Calculated properties

formula; symmetry; system; theory; remark; result
Y₈ZnTe₄Se₃; R3̄m; neutral Te vacancy (site 1 of 2), 32-atom supercell, referenced to the pure elements; DFT-r2SCAN; -; formation energy E_f 4.26 eV
(110)-oriented CrMnAl₂ surface; P4mm; slab thickness = 8.2 Å; DFT-r2SCAN; -; surface energy 2.00 J m⁻²
Sn₅Ge₉; Imm2; substitutional Si on the Ge site (site 7 of 9), substitution level 1/18; DFT-HSE06; -; density of states within about 0.4 eV of the Fermi energy 0.048 states/eV per atom
TiCr₂; Fd3̄m; substitutional Cu on the Cr site, substitution level 1/16; r²SCAN+rVV10; -; energy of substitution 0.74 eV
TaCoAl2; P4/mmm; neutral Al-on-Co antisite, 32-atom cell; rev-vdW-DF2; -; "density of states within about 0.4 eV of the Fermi energy 0.446 states/eV per atom; spin polarization around the Fermi energy 1.27 %; total magnetization of the cell 0.910 μ_B; largest atomic spin magnetic moment 0.217 μ_B"
(001)-oriented Cs₂Po₅ surface; C2/m; slab thickness = 5.3 Å; DFT-r2SCAN; -; "average nearest-neighbor distance ⟨dNN⟩ 3.259 Å; extent of the slab's atomic coordinates along the surface normal 3.625 Å; minimum nearest-neighbour distance 2.956 Å"
MgMnHfSe₄; Imma; substitutional Bi on the Mn site, substitution level 1/4; B3PW91; doubtful: the moment doesn't fit the electron count, so bands are partly filled on this k-mesh; "calculated max. energy gap near EF 1.032 eV; calculated gap between the highest occupied and lowest unoccupied levels 0.000 eV; total magnetization of the cell 5 μ_B; largest atomic spin magnetic moment 4.467 μ_B"
distrontium stannate (Sr₂SnO₄); Cmce; substitutional Ir on the Sn site, substitution level 1/4; r²SCAN+rVV10; -; "total magnetization of the cell 1 μ_B; largest atomic spin magnetic moment 0.543 μ_B"
Ca₃SbBr₃; Pm3̄m; -; DFT-r2SCAN; -; V/N 32.6 Å³/atom
HfIrGe; P6₃mc; neutral Hf-on-Ge antisite, supercell of 36 atoms; DFT-r2SCAN; -; "average nearest-neighbor outward relaxation at the defect site 0.075 Å; largest displacement magnitude among host-lattice atoms 0.240 Å"
(110)-oriented Ta₄Mn surface; I4/m; slab thickness = 15.3 Å; DFT-HSE06; -; WF 4.17 eV
15R-SiC; R3m; Mn substituting for Si (site 2 of 5), 1 in 20; DFT-PBEsol; -; "total magnetization of the cell 3 μ_B; largest atomic spin magnetic moment 2.453 μ_B"
Cr₅MnSi₂; P4̄m2; neutral Si vacancy, 32-atom supercell, referenced to the pure elements; DFT-r2SCAN; -; formation energy E_f 3.87 eV
calcium dichloride (CaCl₂); -; slab model of the (101) surface, ~14 Å thick, outermost Cl replaced by I; DFT-HSE06; -; E_vac − E_VBM 7.12 eV
ordered Al₀.₇₅In₀.₂₅As₀.₂₅Sb₀.₇₅; Cm; -; OFR2; -; "hole effective mass (harmonic mean over directions) 0.177 m_0; excess enthalpy over a mechanical mixture of I4̄2m In₄AsSb₃ and I4̄2m Al₄AsSb₃ 2.411 meV/atom"
(101)-oriented CaLa₄Au₅ surface; P4/mmm; slab thickness = 10.8 Å; optB88-vdW; -; density of states within about 0.2 eV of the Fermi energy 0.942 states/eV per atom
PdZn₇; Fm3̄m; -; r²SCAN+rVV10; -; density of states within about 0.4 eV of the Fermi energy 0.227 states/eV per atom
Pd₁₃Te₃; Fd3̄m; -; r²SCAN+rVV10; -; ΔEf -0.23 eV per atom
RbNaLiAsCl₆; R3; -; DFT-PBEsol; -; ΔEf -1.46 eV per atom
PtPd₂Ag₆; C2/m; -; DFT-HSE06; doubtful: it includes the strain energy of another functional's geometry; ΔEf -0.08 eV per atom
BaPt₄Si₄; I4/m; -; optPBE-vdW; -; density of states within about 0.2 eV of the Fermi energy 0.276 states/eV per atom
cubic perovskite strontium ferrate(IV); -; -; HISS; -; V/N 11.2 Å³/atom
NaAuGe; Imm2; -; r²SCAN+SOC; -; density of states within about 0.4 eV of the Fermi energy 0.279 states/eV per atom
LiW₁₅; R3̄m; widely separated impurity pair; DFT-HSE06; doubtful: it includes the strain energy of another functional's geometry; pair association energy (negative favors association) 0.048 eV